Calculations on Ag substituting for Hf (Ag_Hf) in HZO (#7) (polar orthorhombic phase, Hf and Zr in alternate (001) planes, charge -1, atom: O with 1 Ag at 2.02 Å, 1 Hf at 2.14 Å and 1 Zr at 2.17 Å, 2.0 Å from the defect) with HSE06 ΔSCF on r2SCAN geometries (remark: such values missed their lab check) yield a core-level O 1s binding-energy shift (relative to the same site in the perfect crystal) of -0.25 eV and a core-level O 1s binding-energy shift (relative to the mean over O's sites in the perfect crystal) of -0.49 eV. With r2SCAN ΔSCF on HSE06 geometries, we obtain for an O atom (bonded to 2 Si at 1.60 to 1.62 Å with an angle of 149°; 4.3 Å from the defect's centre; 4.2 Å into the amorphous SiO2 from the other interface) at interstitial H (charge -1; 5.3 Å into the amorphous SiO2 from the interface) in a stack of SiO2 on Si(001) under 1.5% biaxial tension (remark: atoms' shifts narrowly missed their lab check; one small model of the interface) a core-level O 1s binding-energy shift (relative to the same atom without the defect) of -0.53 eV. Calculations on an O atom (bonded to H and C, and to Ga of the surface) of intact adsorbed iPrOH on bare GaAs(110) (coverage 0.74 per nm²) with r2SCAN ΔSCF on r2SCAN+rVV10 geometries (remark: not checked against measurements) yield a core-level O 1s binding-energy shift (relative to O bonded to H and C in gaseous iPrOH) of -0.26 eV, an initial-state part of the O 1s shift (relative to O bonded to H and C in gaseous iPrOH) of 2.35 eV and a final-state (screening) part of the O 1s shift (relative to O bonded to H and C in gaseous iPrOH) of -2.61 eV. With HSE06 ΔSCF on r2SCAN geometries, we obtain for an O atom (of a hydroxyl; neighbours Zn at 2.01 Å (which has 4 O), Zn at 2.07 Å (5 O), In at 2.48 Å (5 O); H at 0.978 Å; 0.98 Å from the defect) at interstitial H (charge -1; as a hydroxyl; nearest metals Zn at 2.4 Å, Zn at 2.5 Å, Zn at 2.8 Å, Zn at 2.8 Å and Zn at 2.8 Å) in amorphous In-Zn-O with In:Zn = 1:1 (remark: a learned potential made the glass; it may ionize in a larger cell; metals trap two of the electrons, and in HSE06 such forms are almost never as stable as charge +1; without the cell's charged background, about 0.2 eV higher per unit of positive charge) a core-level O 1s binding-energy shift (relative to its element's mean in the defect-free film) of 1.01 eV.